DFT results

(C₃H₇N₂S₃)(SCN) (space group P1) was studied in r2SCAN+D4, where its net magnetic moment equals 0.00 μB/atom.

LiScIr2 (space group Fm-3m) was studied in r²SCAN, where its net magnetic moment equals 0.00 μB/atom.

Sr₂Cr(BO₃)₂ (space group C2/m) was studied in r2SCAN+rVV10 (remark: the magnetic order is undecided), where its net magnetic moment equals 0.36 μB/atom.

Within GGA-PBE, LaFe2Ga2 (space group I4/mmm) is found to have a net magnetic moment of 0.70 μB/atom.

Within r²SCAN, LaCo₁₂B₆ (space group R3̄m) is found to have a net magnetic moment of 0.50 μB/atom. In experiments on LaCo12B6 (R-3m), the saturation moment per atom is 0.285 μB (4 K, at 2 T).

Within r²SCAN, LaYNb₂O₈ (space group C2) is found to have a net magnetic moment of 0.00 μB/atom.

Ag₂PSe₃ (space group R3̄) was studied in optB86b-vdW, where its net magnetic moment equals 0.00 μB/atom.

Within GGA-PBE, SmCuP₂ (space group I4/mmm) (remark: 4f moments left out) is found to have a net magnetic moment of 0.00 μB/atom.

Within r2SCANh, Tl₂HfTeO₆ (space group Fm3̄m) is found to have a net magnetic moment of 0.00 μB/atom.

Within r²SCAN, YbCuAs (space group P6̄2m) is found to have a net magnetic moment of 0.00 μB/atom.

Within r²SCAN, LuPt₂ (space group Fd3̄m) is found to have a net magnetic moment of 0.00 μB/atom.

Within r²SCAN, La2BeO4 (space group P21/m) is found to have a net magnetic moment of 0.00 μB/atom.

KLiP₂O₆ (space group P2₁) was studied in r²SCAN, where its net magnetic moment equals 0.00 μB/atom.

Within r²SCAN, Mn5Cl6 (space group P-31m) is found to have a net magnetic moment of 0.45 μB/atom.

Hf₅Al₃N (space group P6₃/mcm) was studied in r²SCAN, where its net magnetic moment equals 0.00 μB/atom.

U₃HfN₄ (space group I4/mmm) was studied in r²SCAN (remark: the magnetic order is undecided), where its net magnetic moment equals 0.53 μB/atom.

Ba(BF₄)₂ (space group Fm3̄m) was studied in r²SCAN, where its net magnetic moment equals 0.00 μB/atom.

LaIrPtSnGe (space group P4/nmm) was studied in GGA-PBE, where its net magnetic moment equals 0.00 μB/atom.

CaMgSn3S8 (space group R3m) was studied in r²SCAN, where its net magnetic moment equals 0.00 μB/atom.

Within r²SCAN, AlOF (space group Pmmn) is found to have a net magnetic moment of 0.00 μB/atom.

BaIrGe2As (space group I4mm) was studied in r²SCAN, where its net magnetic moment equals 0.00 μB/atom.

Nb₉Rh (space group P4/mmm) was studied in GGA-PBE, where its net magnetic moment equals 0.00 μB/atom.

Within r2SCAN+rVV10, EuPd2Bi2 (space group P4/nmm) is found to have a net magnetic moment of 0.00 μB/atom.

Cs₂AuN₃ (space group P4/mmm) was studied in r²SCAN, where its net magnetic moment equals 0.00 μB/atom.

ErMo₂Al₃Si (space group Fmm2) was studied in r²SCAN (remark: 4f moments left out), where its net magnetic moment equals 0.00 μB/atom.

Within r²SCAN, Fe₃AlO₆ (space group R3̄) is found to have a net magnetic moment of 0.00 μB/atom.

GaSbO4 (space group I41md) was studied in r2SCAN+rVV10, where its net magnetic moment equals 0.00 μB/atom.

Ag₂TeO₆ (space group C2/m) was studied in r²SCAN, where its net magnetic moment equals 0.00 μB/atom.

Ti4MnAl8 (space group Cmmm) was studied in r²SCAN, where its net magnetic moment equals 0.15 μB/atom.

CsCuZnTe2 (space group I-4m2) was studied in GGA-PBE, where its net magnetic moment equals 0.00 μB/atom.

Ag₂F₅ (space group C2/m) was studied in r2SCANh, where its net magnetic moment equals 0.00 μB/atom.

GdPtGe (space group P6̄m2) was studied in r²SCAN (remark: the magnetic order is undecided), where its net magnetic moment equals 2.41 μB/atom.